DFT results

Crystal	Case	Functional	Remark	Result
(101)-oriented alpha-cristobalite SiO2 with 4.9 Q3 Si-OH surface sites per nm²	band of the Si-O stretch of OH bonded to Si (the higher in wavenumber of 2 such; one mode per cell) at the reacting site after the step O-SiMe3* + SiH2(NEt2)2 → O-SiH2(NEt2)* + SiMe3(NEt2) (earlier: SiMe3(NMe2) binds at O-H and loses NMe2 as HNMe2), lateral cell size 1.6 nm²	PBEsol	not checked against measurements; the product may have lower forms; rough, from few k-points	in-plane IR intensity per cell (x + y) 61 km/mol
β-Si3N4(0001) covered with NH2 (6.0 nm⁻²) and NH (6.0 nm⁻²)	band of the wag of NH2 bonded to two Si (one mode per cell) at the reacting site after the step N-H* + MoF6 → N-MoF5* + HF, lateral cell size 1.5 nm²	rev-vdW-DF2	not checked against measurements; other bonds also changed, which the equation doesn't show; the product may have lower forms	IR band intensity per simulation cell (electric field along the surface normal) 12 km/mol